DFT results

compound; case; theory; q_IAO(Au) [e]; average net charge per NH₂OH ligand from IAO population analysis [e]; IAO partial charge of the most positively charged hydrogen atom [e]
[Au(NH₂OH)₂]+ in aqueous media; "linear, singlet, ligand bound by 2 amine N, protonated at O on N ×2; ligand, in any protonation state: hydroxylamine"; ωB97M-V/SMD//B3LYP-D4 with no outer waters; 0.51; 0.25; 0.431